Computed values

formula & space group & case & functional & unpaired electrons (charge +2) & unpaired electrons (charge +1) & unpaired electrons (charge 0) \\
\hline
Al1 F3 & P4/nmm, no. 129 & Cl substitutional on F, 8j site at (0.12, 0.12, 0.09) & r²SCAN with HSE06 band edges & 0.00 & 1 & 0.00 \\